DFT results

Task: estimate the GGA-PBEsol result for a neutral Sb-on-Ge antisite in rhombohedral GeSb2Se4 in R3m (28-atom cell, from the pure elements) (remark: doubtful: it includes the strain energy of another functional's geometry).
Answer: defect formation enthalpy ΔHf 0.15 eV

Q: What does GLLB-SC give for the (100) tetragonal ordered Sn0.5Ge0.5O2 surface in I-4m2 (7.8 Å film)?
A: The calculated band gap Eg is 3.89 eV.

Task: estimate the PET-OMat-S (machine-learned potential) result for cubic cesium tin(IV) iodide (Cs2SnI6) in Fm-3m.
Answer: formation enthalpy -1.06 eV per atom

Q: What does PBE+D3 give for the (100) orthorhombic C3PbSi2 surface in Imm2 (9.8 Å film) (remark: doubtful: it includes the strain energy of another functional's geometry)?
A: The surface energy σ is 2.20 J m-2.

Task: estimate the r²SCAN result for a neutral vacancy on the Mg sublattice (site 2 of 2) in rhombohedral ordered Mg0.6Zn0.4O in R-3m (40-atom cell).
Answer: total spin magnetic moment of the cell 2 μB and maximum local spin moment 0.286 μB

Q: What does GGA-PBEsol give for the (100) tetragonal H4K2Pt surface in I4/mmm (14.2 Å film)?
A: The valence band maximum below the vacuum level is 4.97 eV.

Q: What does WC give for rhombohedral BiCuO3 in R-3c?
A: The volume is 13.3 Å³/atom.

Q: What does optB88-vdW give for the (0001) hexagonal ReRu3 surface in P63/mmc (6.4 Å film)?
A: The work function φ is 5.19 eV.

Q: What does GGA-PBE give for a neutral Ta-on-Nb antisite in monoclinic ordered Ta0.6Nb0.4C in C2/m (30-atom cell)?
A: The density of states within about 0.4 eV of the Fermi energy is 0.324 states/eV per atom.

Task: estimate the GGA-PBE result for the (11-20) trigonal LaY surface in P3m1 (7.4 Å film).
Answer: average nearest-neighbour interatomic distance 3.489 Å, film thickness measured between the outermost atomic centers 5.703 Å and shortest interatomic contact 3.417 Å

Q: What does GGA-PBE give for monoclinic AlGaS3 in Cm?
A: The calculated band gap Eg is 1.32 eV.

Task: estimate the GGA-PBEsol result for a neutral Y-on-Ta antisite in M'-yttrium tantalate (24-atom cell, from the pure elements).
Answer: defect formation enthalpy ΔHf 4.04 eV

Q: What does GGA-PBE give for the (110) chalcopyrite magnesium silicon nitride surface (8.2 Å film)?
A: The surface energy σ is 2.02 J m-2.

Task: estimate the PET-OMAD-S (machine-learned potential) result for hexagonal HfN2Ta in P-6m2.
Answer: bulk modulus B 276 GPa

Q: What does PBE0@PBE give for the (100) surface of Ga2AlAs3 in Imm2 (10.2 Å film)?
A: The electron affinity χ is 3.60 eV.

Q: What does GGA-PBEsol give for 4H-silicon carbide?
A: The cell length a is 3.084 Å and the unit-cell parameter c is 10.10 Å.
Experiment gives SiC (P63mc) a = 3.073, c = 10.05 Å (4H).